The Al interstitial in zinc-blende BAs (q = +1) was studied in PBEsol (partly with r2SCAN force constants) + T-matrix (remark: not checked against measurements; rough, as its electronic state depends on the k-points; the force constants are rough), where its ν_res, lowest resonant scattering frequency of phonons, sharp or broad, from phase shifts equals 6.1 THz.